First-principles data

## amorphous SiO2 with 4.1 OH per nm², carrying the product of O-H* + Mo(NtBu)2(NMe2)2 → O-Mo(NtBu)2(NMe2)* + HNMe2, H2 adsorbed, 1.45 nm² cell
ωB97M-V//r2SCAN+rVV10 results
remark: not checked against measurements; one patch of a glass that a learned potential made; the slab has a lower form
E_ads of the molecule (negative = bound): -0.08 eV

## bare tungsten(110), H2O adsorbed on a full inhibitor layer of trimethoxy(propyl)silane (bound by Si(nPr)(OMe)3 → SiC5H13O2* + CH2O* + ½ H2; 2.0 per nm²), 1.48 nm² cell
rev-vdW-DF2//r2SCAN+rVV10 results
remark: r2SCAN+rVV10 missed its lab check on layers' densities and losses; the reference surface relaxed to a lower form
E_ads of the molecule (negative = bound): -0.30 eV

## amorphous Si₃N₄ with 4.3×10¹⁴ cm⁻² NH₂ and 4.3×10¹⁴ cm⁻² NH, HfCl4 adsorbed on a full inhibitor layer of hexafluoroacetylacetone (enol) (bound by Hhfac + NH2* → C5HO2F6* + NH3; 1.7 per nm²), less one molecule per cell,, 1.16 nm² cell
ωB97M-V//r2SCAN+rVV10 results
remark: not checked against measurements; one patch of a glass that a learned potential made; the slab has a lower form
E_ads of the molecule (negative = bound): -2.09 eV

## bare TiN(100) slab, tetrakis(dimethylamido)molybdenum adsorbed on a full inhibitor layer of aniline (bound by aniline → C6H6N* + ½ H2; 4.5 per nm²), less one molecule per cell,, 1.78 nm² cell
r2SCAN+rVV10 results
remark: not checked against measurements
E_ads of the molecule (negative = bound): -0.77 eV

## bare ruthenium(0001), bis(ethylcyclopentadienyl)ruthenium adsorbed on a full inhibitor layer of N,N-dimethylaniline (bound by PhNMe2 → C8H10N* + ½ H2; 1.9 per nm²), less one molecule per cell,, 1.57 nm² cell
r2SCAN+rVV10 results
remark: not checked against measurements
E_ads of the molecule (negative = bound): -1.16 eV